{"formula": "Pt(cyclo[C(CH2)CHCHCHCH]) adsorbed at the (111) face of Pt", "xc": "rev-vdW-DF2", "remark": "an adsorbate's ring lies on the surface, and has nearly left its metal", "total net Bader charge summed over the adsorbate atoms [e]": 0.13, "ΔΦ (after minus before adsorption) at one adsorbate per 1.29 nm² [eV]": -1.21, "ω_max of the adsorbate (harmonic) [cm⁻¹]": 3100}
{"formula": "the gas-phase protolysis SiCl4 + CH3SH → SiCl3SCH3 + HCl", "xc": "transition-state theory with Eckart tunneling on PW6B95-D3(BJ)//ωB97X-D3(BJ)", "remark": "the same calculation in ωB97M-V missed its lab check on rates", "log10 k at 100 °C (high-pressure limit, k in cm³ molecule⁻¹ s⁻¹)": -31.3, "log10 k at 200 °C (high-pressure limit, k in cm³ molecule⁻¹ s⁻¹)": -27.6, "log10 k at 300 °C (high-pressure limit, k in cm³ molecule⁻¹ s⁻¹)": -25.2, "log10 k at 400 °C (high-pressure limit, k in cm³ molecule⁻¹ s⁻¹)": -23.5}
{"formula": "alpha-Al2O3", "case": "H(i)–Si(Al) complex, total spin moment of 0 μB in the +2 charge state and 1 μB in the +1 charge state", "xc": "HISS", "remark": "it has rearranged away from the named sites; one charge is never the lowest (negative U); the pair isn't bound at some charges; one vibration describes it poorly; such values missed their lab check", "Huang–Rhys factor S for relaxation in charge state +2 from the geometry of charge state +1": 28, "ħω_eff, charge state q = +2, along the +2/+1 configuration coordinate [meV]": 179, "ħω_eff, charge state q = +1, along the +2/+1 configuration coordinate [meV]": 76}
{"formula": "amorphous 2:1:2 indium-gallium-zinc oxide", "case": "In atom (bonded to 5 O at 2.08 to 2.30 Å), undefected host, quenched structure no. 5", "xc": "LAK on r2SCAN geometries", "remark": "such values missed their lab check, which had only other elements; a learned potential made the glass", "¹¹⁵In nuclear quadrupole coupling constant (C_Q) [MHz]": 238}
{"formula": "hydrogen-terminated germanium (111) with one Ge-H bond per top-layer atom", "case": "etch step F2(g) → F (on a further Ge) + F (on the site's neighbour Ge and the site's own Ge), with the surface's Ge-Ge (the named bond) parted (the first reaction of F2 near the Ge-Ge back bond of (*Ge)2GeF2; once the site has reacted with 1 HF), cell area 1.25 nm²", "xc": "HSE06-D3(BJ)//r2SCAN+rVV10", "remark": "not checked against measurements", "ΔE (separated reactants → product) [eV]": -4.24}
{"formula": "Si-C bond breaking by OH⁻ in the water-solvated Si(OH)3-CH3 cluster model of a low-permittivity organosilicate", "case": "microsolvated by 2 extra waters, 1 mol/L etchant, associative route", "xc": "ωB97M-V/SMD//B3LYP-D4", "remark": "this method missed its lab check", "ΔEel(separated reactants → reactant complex) [kJ mol⁻¹]": -76.4, "relative electronic energy of TS1 (Si–O bond forming, separated reactants = 0) [kJ mol⁻¹]": -24.2, "adduct-intermediate electronic energy measured from the reactants at infinite separation [kJ mol⁻¹]": -48.9, "ΔE(TS2, Si–C cleavage + H transfer) vs. separated reactants [kJ mol⁻¹]": 52.7, "ΔE_elec of the product complex vs. separated reactants [kJ mol⁻¹]": -156.2}
{"formula": "zinc-blende GeSi", "case": "Vac(Si)–P(Si) complex, ordered-alloy cell, N↑ − N↓ equivalent to 2 μB with defect charge -1 and 1 μB with defect charge -2", "xc": "DD-r2SCAN + one-dimensional multiphonon theory with HSE06 coupling", "remark": "the same atoms are lower as another defect; the spin is unsure; from an extrapolated curve; other routes probably dominate; such values missed their lab check badly, and real capture can be far faster", "direct multiphonon hole capture cross-section at room temperature, charge state -2 [cm²]": 1.7e-23}
{"formula": "SiO2(101) (α-cristobalite, single SiOH: 4.9 nm⁻²)", "case": "surface O atom (bonded to Si, and to Fe of the adsorbate; 0.3 Å below the adsorbate-free surface's top heavy atom) beside the adsorbed product of the step O-H* + Fe(iPr-amd)2 → O-Fe(iPr-amd)* + HiPr-amd (iPr-amd = N,N'-diisopropylacetamidinato), surface concentration Γ = 0.61 nm⁻²", "xc": "HSE06 ΔSCF on r2SCAN+rVV10 geometries", "remark": "its lab check passed, but had no case like this; the product may have lower forms", "EB(O 1s) (adsorbate-free surface E_vac = 0, calibrated to one experimental line) [eV]": 535.86, "EB(O 1s) − EB(substrate O 1s) [eV]": -2.09}
{"formula": "bare tetragonal SrTiO3(001), TiO2-ended", "case": "ordered monolayer of the amine C6H7N (R-NH2 → RNH2*, R = phenyl)", "xc": "BEEF-vdW on rev-vdW-DF2 geometries", "remark": "this kind of calculation missed its lab check; at one density or more, not every molecule is bonded to the surface", "grafting density giving the lowest per-molecule energy (of 2.2, 3.3 and 4.95) [molecules/nm²]": 2.20}
{"formula": "perovskite (CaTiO3)_8 containing 6 substitutional Pb at Ca positions", "case": "one SQS supercell at zero stress, Pmm2 symmetry, apc ≤ bpc ≤ cpc", "xc": "PBEsol on r2SCAN+rVV10 geometries", "remark": "not checked against measurements; functionals give different forms of the perovskite cell", "mean Born effective charge Z*aa of Ti [e]": 6.01, "mean Born effective charge Z*bb of Ti [e]": 6.03, "⟨Z*cc⟩ of Ti [e]": 4.83, "mean Born effective charge Z*aa of O [e]": -3.11, "mean Born effective charge Z*bb of O [e]": -3.15, "⟨Z*cc⟩ of O [e]": -2.68}
{"formula": "isolated slab of 8 cation layers cleaved from bulk Fm-3m fluorite CeO2 parallel to (110)", "case": "under +2% biaxial strain, clean surfaces", "xc": "r2SCAN+rVV10", "remark": "this method missed its lab check", "bulk-referenced out-of-plane strain between cation planes 1 and 2 (labeled from the surface, two-face average) [%]": -15.6, "bulk-referenced out-of-plane strain between cation planes 2 and 3 (labeled from the surface, two-face average) [%]": 8.7, "bulk-referenced out-of-plane strain between cation planes 3 and 4 (labeled from the surface, two-face average) [%]": -4.5, "bulk-referenced out-of-plane strain between cation planes 4 and 5 (labeled from the surface, two-face average) [%]": 3.7}
{"formula": "In_Hf near the a-HfO2/a-InGaZn4O7 interface", "case": "2.6 Å from interface 1 in a-HfO2, coordinated by 7 O", "xc": "hybrid DFT (HSE06)", "remark": "one site in one model; a metastable level; includes a wider rearrangement of the stack; this method missed its lab check", "ε(0/-1) − E_VBM, a-InGaZn4O7 [eV]": 1.30, "energy from the 0/-1 transition level up to the amorphous InGaZn4O7 CBM [eV]": 1.17, "ε(0/-1) − E_VBM, a-HfO2 [eV]": 1.08, "energy from the 0/-1 transition level up to the amorphous HfO2 CBM [eV]": 4.47}
{"formula": "interstitial H near the interface of amorphous Al2O3 on monolayer WSe2", "case": "0.4 Å into the monolayer WSe2 from interface 2, bonded to 1 O at charge +1, bonded to 1 Al at charge -1", "xc": "r2SCAN+rVV10", "remark": "one site in one model; one charge is only metastable; includes a wider rearrangement of the stack; not converged with the cell's size; a charge may be bound only by the small cell; the same calculation in HSE06 missed its lab check", "trap level Et(0/-1) measured from EV of the WSe2 monolayer [eV]": -0.06}
{"formula": "Co substituting for Ru at the Σ7 (321)[-111] symmetric tilt grain boundary in CsCl-type RuAl", "case": "one solute atom per 1.00 nm²", "xc": "DFT (PBEsol)", "remark": "not checked against measurements", "lowest segregation energy, referenced to a substitutional site in bulk RuAl (negative values favour segregation) [eV]": -0.36}
{"formula": "monoclinic HfO2", "sg": "P21/c", "case": "H(i)–Nb(Hf) complex, charge -1, spin 1/2, about C1 symmetry, nucleus: O with 3 Hf at 2.08 to 2.22 Å, 1 H at 2.14 Å and 1 Nb at 2.18 Å, 2.18 Å from the atom with the most spin", "xc": "PBEsol on HSE06 geometries", "¹⁷O hyperfine coupling (Axx + Ayy + Azz)/3 [MHz]": 3.52, "uniaxial hyperfine constant b of the oxygen-17 nucleus (A∥ = a + 2b) [MHz]": -3.00, "nuclear quadrupole coupling constant of ¹⁷O [MHz]": -1.40, "Voronoi spin population of the atom [electrons]": 0.028}
{"formula": "monoclinic O2Zr", "case": "Pt(Zr), spin state with total moment 1 μB for defect charge -1 and 0 μB for defect charge -2, metastable form of the defect at charge -1", "xc": "HISS", "remark": "one charge is never the lowest (negative U); such values missed their lab check", "Eem^vert (e⁻ capture, initial q = -1) [eV]": 2.14, "vertical photoionization energy for electron emission from charge state -2 [eV]": 4.35}